Calculated properties

Formula, Space group, Case, Theory, Computed band gap E_g [eV]
LiNaGeF6, No. 146, -, r²SCANh, 8.58
KBO2, No. 167, -, DD-r²SCANH, 8.58
Cu3Rb2S3, No. 129, without spin polarization, r²SCAN, 0.00
CrV2O6, P42/mnm, -, r²SCAN+U, 0.00